DFT results

1. initially bare AlN(10-10), after adsorbing 8.6 F per nm², reaction F(g) → F(surface), 0.93 nm² cell: r²SCAN+rVV10 (remark: not checked against measurements; a rebuilt layer, which a real surface needn't reach) coverage-averaged reaction energy, 0 → this coverage -5.20 eV
2. hydroxylated β-Ga₂O₃(010) (initially 5.8 terminal and 5.8 bridging OH/nm²) with 2.9 OH/nm² replaced by F, reaction OH(surface) + HF(g) → F(surface) + H2O(g), 1.37 nm² cell: RPBE//r²SCAN+rVV10 (remark: not checked against measurements) coverage-averaged reaction energy, 0 → this coverage -0.48 eV, mean reaction energy between 0.7 nm⁻² and this coverage -0.48 eV
3. hydroxylated monoclinic HfO₂(-111) with 2.3 terminal and 2.3 bridging OH per nm², after adsorption of 6.1 HF per nm², reaction HF(g) → HF(surface, split or whole), 1.31 nm² cell: RPA@PBEsol//r²SCAN+rVV10 (remark: not checked against measurements; a rebuilt layer, which a real surface needn't reach) coverage-averaged reaction energy, 0 → this coverage -1.46 eV
4. HCl/Si(100) at a coverage of 1.7 HCl per nm², starting from the clean p(2×2) buckled-dimer surface, reaction HCl(g) → HCl(surface, split or whole), 1.18 nm² cell: RPBE//r²SCAN+rVV10 (remark: r2SCAN+rVV10 missed its lab check on metals) coverage-averaged reaction energy, 0 → this coverage -2.35 eV, mean reaction energy between 0.8 nm⁻² and this coverage -2.39 eV
5. β-Si₃N₄(0001) (6.0 OH/nm², 6.0 NH/nm²) after F substitution of 6.0 OH/nm², reaction OH(surface) + HF(g) → F(surface) + H2O(g), 1.50 nm² cell: rev-vdW-DF2//r²SCAN+rVV10 (remark: not checked against measurements; the starting surface has a lower form) coverage-averaged reaction energy, 0 → this coverage -0.34 eV, mean reaction energy between 4.0 nm⁻² and this coverage -0.33 eV
6. rearranged form of amorphous SiO2 with OH, after adsorbing 2.8 HCl per nm², reaction HCl(g) → HCl(surface, split or whole), 1.45 nm² cell: RPBE//r²SCAN+rVV10 (remark: not checked against measurements; a rebuilt layer, which a real surface needn't reach; one patch of a glass that a learned potential made) coverage-averaged reaction energy, 0 → this coverage -0.18 eV, mean reaction energy between 1.4 nm⁻² and this coverage -0.06 eV
7. originally adsorbate-free Ge(100) with buckled dimer rows in p(2×2) order, with 1.6 Cl nm⁻² added by adsorption, reaction Cl(g) → Cl(surface), 1.28 nm² cell: HSE06//r²SCAN+rVV10 (remark: r2SCAN+rVV10 missed its lab check on metals) coverage-averaged reaction energy, 0 → this coverage -3.41 eV
8. initially clean monoclinic ZrO₂(-111) with 1.5 HCl per nm² adsorbed, reaction HCl(g) → HCl(surface, split or whole), 1.33 nm² cell: r²SCAN+rVV10 (remark: not checked against measurements) coverage-averaged reaction energy, 0 → this coverage -2.15 eV, mean reaction energy between 0.8 nm⁻² and this coverage -2.13 eV
9. TiN(100) surface carrying 16.8 adsorbed chlorine atoms per nm², with no adsorbates beforehand, reaction HCl(g) → Cl(surface) + 1/2 H2(g), 0.71 nm² cell: rev-vdW-DF2//r²SCAN+rVV10 (remark: not checked against measurements; a rebuilt layer, which a real surface needn't reach; the slab may be too thin) coverage-averaged reaction energy, 0 → this coverage -0.67 eV
10. surface obtained from the bare (111) face of bixbyite-structured Y₂O₃ by exchanging 1.5 O per nm² for 2 Cl apiece, reaction O(surface) + 2 HCl(g) → 2 Cl(surface) + H2O(g), 1.94 nm² cell: rev-vdW-DF2//r²SCAN+rVV10 (remark: not checked against measurements) coverage-averaged reaction energy, 0 → this coverage -3.43 eV, mean reaction energy between 0.5 nm⁻² and this coverage -3.37 eV
11. initially bare Al(111), after adsorbing 10.9 Cl per nm², reaction HCl(g) → Cl(surface) + 1/2 H2(g), 0.83 nm² cell: r²SCAN+rVV10 (remark: this method missed its lab check; a rebuilt layer, which a real surface needn't reach) coverage-averaged reaction energy, 0 → this coverage -1.38 eV
12. Ni(111) surface carrying 4.8 adsorbed hydrogen atoms per nm², with no termination before adsorption, reaction 1/2 H2(g) → H(surface), 0.62 nm² cell: rev-vdW-DF2//r²SCAN+rVV10 (remark: r2SCAN+rVV10 missed its lab check; its electronic state is in doubt) coverage-averaged reaction energy, 0 → this coverage -0.54 eV, mean reaction energy between 1.6 nm⁻² and this coverage -0.54 eV